[DFT (LDA)] Pb3SeTe2 (P-3m1): computed band gap = 0.48 eV
[rev-vdW-DF2] TlF-I: effective mass of electrons = 0.36 m_e